compound; space group; case; functional; electron work function [eV]
trigonal FeNbSe3; P-31c; (0001) slab; r2SCAN+rVV10; 4.65
Hf4AlP; I422; (111) surface; r2SCAN+rVV10; 3.98
orthorhombic TiIrGe; Pnma; (210) slab; r2SCAN; 4.57
ScMgCo4B4; P21/m; (100) surface, no spin; r2SCAN; 2.18
Zr4Al3; P6/mmm; (10-11) surface; r2SCAN; 3.80
orthorhombic CoGe2; Cmce; (111) slab, nonmagnetic calculation; PBEsol; 4.57
orthorhombic NbNiB2; Pnma; (001) slab, nonmagnetic calculation; r2SCAN; 4.70
rhombohedral Bi2SbTe; R-3m; (10-14) slab; r2SCAN+rVV10; 4.26
Sr2PdSn6; Cmce; (111) surface; PBEsol; 3.68
tetragonal Zr4CuSi; P4/mcc; (100) slab; r2SCAN; 3.64
monoclinic Cu11In9; P2/m; (310) slab; r2SCAN; 4.45
Co5Al6; Immm; (100) surface, no spin; PBEsol; 4.82